Computed values

amorphous HfO2 with 6.7 OH per nm², reaction O-H* + Ru(tmm)(CO)3 → O-Ru(CO)3(tmm·H)* (Ru(tmm)(CO)3 = tricarbonyl(trimethylenemethane)ruthenium) at a full inhibitor layer of acetylacetone (enol) (bound by Hacac + OH* → C5H7O2* + H2O; 3.3 per nm²), 1.19 nm² cell by ωB97M-V//r2SCAN+rVV10 (remark: not checked against measurements; a surface atom is drawn up, over an unknown barrier; one patch of a glass that a learned potential made) → reaction energy from the separated reactants to the adsorbed products 2.21 eV